Simulation summary

According to HISS, a F_O center in ordered Hf₀.₅Zr₀.₅O₂ [No. 7] (on the O site with 1 Hf + 2 Zr neighbours at a mean 2.11 Å, net spin 0 μB at charge +1 and 1 μB at charge 0, in a metastable form at charge +1) (remark: the host also self-traps holes; such values missed their lab check) has a vertical emission energy for recombination of a valence band hole with the defect in charge state 0 of 4.86 eV. At the DD-r²SCAN level, the (C_O–La_Hf) defect complex in monoclinic HfO₂ [No. 14] (on the O site with 4 Hf neighbours at a mean 2.20 Å, net spin 1 μB at charge -2 and 0 μB at charge -3, in a metastable form at charge -3) (remark: the pair isn't bound at some charges; such values missed their lab check) shows a vertical emission energy for radiative electron capture at charge state -2 of 1.11 eV and an E_opt (vertical), electron photoionization to the conduction band from charge -3 of 3.06 eV.